{"formula": "monoclinic ZrO2", "sg": "P21/c", "case": "Ca on Zr's site next to F on O's site, charge 0, spin 1/2, on the O site with 3 Zr at a mean 2.09 Å, about C1 symmetry, nucleus: Zr with 7 O at 1.99 to 2.35 Å, 2.14 Å from the atom with the most spin", "xc": "r2SCAN on HSE06 geometries", "remark": "this charge is never the stable one; the isotropic part lacks core polarization; in a test radical the isotropic part was over 25% off the all-electron value", "axial ⁹¹Zr hyperfine coupling b (A∥ = a + 2b) [MHz]": -2.16}
{"formula": "ZrHfO4", "sg": "Pc, No. 7", "case": "substitutional Au on the Hf site, polar orthorhombic phase, Hf and Zr in alternate (001) planes, charge -2, spin 1/2, about C1 symmetry, nucleus: Zr with 7 O at 2.05 to 2.23 Å, 3.44 Å from the atom with the most spin", "xc": "DD-PBE0 on HSE06 geometries", "remark": "hardly checked against measurements for such a metal; the isotropic part lacks core polarization", "axial ⁹¹Zr hyperfine coupling b (A∥ = a + 2b) [MHz]": -0.26}